DFT results

r²SCAN gives MnMg2N2 in C2/m a Mg root mean square displacement (1D RMSD) at 298 K of 0.075 Å, a Mn root mean square displacement (1D RMSD) at 298 K of 0.074 Å and a N root mean square displacement (1D RMSD) at 298 K of 0.072 Å. r²SCAN predicts that Lu4Sr3O9 in R3 has a Sr root mean square displacement (1D RMSD) at 298 K of 0.090 Å, a Lu root mean square displacement (1D RMSD) at 298 K of 0.066 Å and an O root mean square displacement (1D RMSD) at 298 K of 0.091 Å. r2SCAN+U+rVV10 predicts that VO(SeO3)·H2O in P-1 has a V root mean square displacement (1D RMSD) at 298 K of 0.084 Å, a H root mean square displacement (1D RMSD) at 298 K of 0.211 Å, a Se root mean square displacement (1D RMSD) at 298 K of 0.086 Å and an O root mean square displacement (1D RMSD) at 298 K of 0.115 Å. r²SCAN gives Gd2MoO12Se3 in P-1 a Gd root mean square displacement (1D RMSD) at 298 K of 0.073 Å, a Mo root mean square displacement (1D RMSD) at 298 K of 0.072 Å, a Se root mean square displacement (1D RMSD) at 298 K of 0.075 Å and an O root mean square displacement (1D RMSD) at 298 K of 0.096 Å. r²SCAN predicts that perovskite potassium trifluorocuprate(II) in I4/mcm has a K root mean square displacement (1D RMSD) at 298 K of 0.124 Å, a Cu root mean square displacement (1D RMSD) at 298 K of 0.084 Å and a F root mean square displacement (1D RMSD) at 298 K of 0.128 Å. r²SCAN predicts that SrGeSeO6 in P312 has a Sr root mean square displacement (1D RMSD) at 298 K of 0.083 Å, a Ge root mean square displacement (1D RMSD) at 298 K of 0.064 Å, a Se root mean square displacement (1D RMSD) at 298 K of 0.060 Å and an O root mean square displacement (1D RMSD) at 298 K of 0.080 Å. r²SCAN predicts that Cr3ScMg2Se8 in R-3m has a Mg root mean square displacement (1D RMSD) at 298 K of 0.103 Å, a Sc root mean square displacement (1D RMSD) at 298 K of 0.105 Å, a Cr root mean square displacement (1D RMSD) at 298 K of 0.087 Å and a Se root mean square displacement (1D RMSD) at 298 K of 0.093 Å. r²SCAN predicts that CaTiO3 in P21/c has a Ca root mean square displacement (1D RMSD) at 298 K of 0.088 Å, a Ti root mean square displacement (1D RMSD) at 298 K of 0.069 Å and an O root mean square displacement (1D RMSD) at 298 K of 0.090 Å. r2SCAN+U predicts that FeLa2GeO6 in P-1 has a La root mean square displacement (1D RMSD) at 298 K of 0.078 Å, a Fe root mean square displacement (1D RMSD) at 298 K of 0.069 Å, a Ge root mean square displacement (1D RMSD) at 298 K of 0.058 Å and an O root mean square displacement (1D RMSD) at 298 K of 0.095 Å. r2SCAN+rVV10 gives MnTeSe4 in C2/m a Mn root mean square displacement (1D RMSD) at 298 K of 0.108 Å, a Te root mean square displacement (1D RMSD) at 298 K of 0.115 Å and a Se root mean square displacement (1D RMSD) at 298 K of 0.117 Å. r2SCAN+rVV10 predicts that Ga4SnSb2Se in I-42m has a Ga root mean square displacement (1D RMSD) at 298 K of 0.113 Å, a Sn root mean square displacement (1D RMSD) at 298 K of 0.108 Å, a Sb root mean square displacement (1D RMSD) at 298 K of 0.103 Å and a Se root mean square displacement (1D RMSD) at 298 K of 0.099 Å. r²SCAN predicts that Sc4GeTe3 in Cmmm has a Sc root mean square displacement (1D RMSD) at 298 K of 0.099 Å, a Ge root mean square displacement (1D RMSD) at 298 K of 0.086 Å and a Te root mean square displacement (1D RMSD) at 298 K of 0.088 Å. r²SCAN gives Tm2S3 in Ia-3 a Tm root mean square displacement (1D RMSD) at 298 K of 0.085 Å and a S root mean square displacement (1D RMSD) at 298 K of 0.088 Å. r²SCAN gives barium molybdate(VI) in I4_1/amd a Ba root mean square displacement (1D RMSD) at 298 K of 0.121 Å, a Mo root mean square displacement (1D RMSD) at 298 K of 0.118 Å and an O root mean square displacement (1D RMSD) at 298 K of 0.155 Å. r²SCAN gives α-Mg2V2O7 in P21/c a Mg root mean square displacement (1D RMSD) at 298 K of 0.078 Å, a V root mean square displacement (1D RMSD) at 298 K of 0.066 Å and an O root mean square displacement (1D RMSD) at 298 K of 0.086 Å. r²SCAN predicts that PtNa2S2 in Cmc2_1 has a Na root mean square displacement (1D RMSD) at 298 K of 0.142 Å, a Pt root mean square displacement (1D RMSD) at 298 K of 0.087 Å and a S root mean square displacement (1D RMSD) at 298 K of 0.102 Å. r²SCAN gives AlScCaSiO6 in C2 a Ca root mean square displacement (1D RMSD) at 298 K of 0.086 Å, a Sc root mean square displacement (1D RMSD) at 298 K of 0.065 Å, an Al root mean square displacement (1D RMSD) at 298 K of 0.065 Å, a Si root mean square displacement (1D RMSD) at 298 K of 0.061 Å and an O root mean square displacement (1D RMSD) at 298 K of 0.079 Å. r²SCAN gives Zr3ScF15 in R-3c a Sc root mean square displacement (1D RMSD) at 298 K of 0.070 Å, a Zr root mean square displacement (1D RMSD) at 298 K of 0.061 Å and a F root mean square displacement (1D RMSD) at 298 K of 0.106 Å. r²SCAN gives Bi2ScInO6 in R3 a Bi root mean square displacement (1D RMSD) at 298 K of 0.087 Å, a Sc root mean square displacement (1D RMSD) at 298 K of 0.076 Å, an In root mean square displacement (1D RMSD) at 298 K of 0.074 Å and an O root mean square displacement (1D RMSD) at 298 K of 0.095 Å. r2SCAN+rVV10 predicts that AlMnLa3Se7 in P6_3 has a La root mean square displacement (1D RMSD) at 298 K of 0.099 Å, a Mn root mean square displacement (1D RMSD) at 298 K of 0.108 Å, an Al root mean square displacement (1D RMSD) at 298 K of 0.098 Å and a Se root mean square displacement (1D RMSD) at 298 K of 0.097 Å. r²SCAN predicts that TaSr2N3 in C2/c has a Sr root mean square displacement (1D RMSD) at 298 K of 0.092 Å, a Ta root mean square displacement (1D RMSD) at 298 K of 0.067 Å and a N root mean square displacement (1D RMSD) at 298 K of 0.102 Å. r²SCAN predicts that CaPtB2O6 in R-3 has a Ca root mean square displacement (1D RMSD) at 298 K of 0.078 Å, a Pt root mean square displacement (1D RMSD) at 298 K of 0.054 Å, a B root mean square displacement (1D RMSD) at 298 K of 0.070 Å and an O root mean square displacement (1D RMSD) at 298 K of 0.080 Å. r²SCAN gives Zn3Mo2O9 in P21/m a Zn root mean square displacement (1D RMSD) at 298 K of 0.104 Å, a Mo root mean square displacement (1D RMSD) at 298 K of 0.088 Å and an O root mean square displacement (1D RMSD) at 298 K of 0.130 Å. r²SCAN predicts that Ir7Sc4Ge6 in Im-3m has a Sc root mean square displacement (1D RMSD) at 298 K of 0.093 Å, an Ir root mean square displacement (1D RMSD) at 298 K of 0.058 Å and a Ge root mean square displacement (1D RMSD) at 298 K of 0.064 Å.